- O* + NH₃* → OH* + NH₂* on Si-terminated NiSi₂(111): rev-vdW-DF2 (remark: this method missed its lab check; no saddle, as the path falls straight to the products; the top lies below the separated reactants or products) E_max(proposed path) − ΣE(separately adsorbed reactants) -0.71 eV